Calculated properties

Compound; Space group; Theory; Theoretical energy gap [eV]; experimental value
Nb5Zr2; I4/mmm; GGA-PBEsol; 0.0; -
PbSb2S4; R-3m; DD-r²SCANH with spin-orbit coupling; 0.8; PbSb2S4 (zinkenite, F5_6 orthorhombic, Pnma): band gap = 1.38 eV (77 K, photoconductivity spectra)
Hg5CsCl11; C2/m; HSE; 3.9; -
SnInCl3; Pnma; HSE; 3.4; -
Ca3B3H12As; P-43m; r²SCAN; 1.8; -
KNaTe2; P63/mmc; HSE; 1.1; -
NbSeCl; P6_3mc; r²SCAN+D4; 1.1; -
LiCs2AsO4; Cmc2_1; HSE; 6.0; -